Mg2 Sn4 Sr3 (C2/m) | r²SCAN | field gradient Vzz (Mg): 0.50 ×10²¹ V/m² | field gradient's asymmetry (Mg): 0.62 | quadrupole coupling size (Mg): 2.38 MHz | highest NQR line (Mg): 0.672 MHz